Calculated properties

Compound, System, Functional, Remark, Result
additional N atom in a-Ta4N, "mean over cells, without zero-point energy", RPBE on rescaled r²SCAN geometries, not checked against measurements; a learned potential made the glass, energy change per atom on dissolving from N2 gas into the most stable site -2.16 eV
additional H atom in a-Ta75Si25, "mean over cells, without zero-point energy", DFT-r2SCAN, this method missed its lab check on diffusion barriers; a learned potential made the glass, energy change per atom on dissolving from H2 gas into the most stable site -0.49 eV
additional Ar atom in a-Ta4N5, "mean over cells, without zero-point energy", DFT-r2SCAN, "not checked against measurements; a most stable site has a host atom moved to another place, and a lower one may have been missed; a cell of the glass isn't fully settled; a learned potential made the glass", "ΔE_sol,min per atom (Ar gas reference) 2.75 eV"
an extra F atom in amorphous Ru37Ta37N26, "in one cell, at the most stable site, with nearby atoms Ta 2.16, Ta 2.19, Ta 2.59 Å away, without zero-point energy", RPBE on rescaled r²SCAN geometries, "not checked against measurements; a most stable site has a host atom moved to another place, and a lower one may have been missed; a learned potential made the glass", energy change per atom on dissolving from F2 gas into the most stable site -2.57 eV